* Cs2CaPuI6 (No. 225): r2SCAN+rVV10 effective density of states in the valence band at 300 K 8.6e+20 cm^-3, VB1–VB2 splitting in the spin channel of the VBM 0.00 eV
* Cr3B7O13Cl (No. 219): r2SCAN+U Curie–Weiss temperature -23 K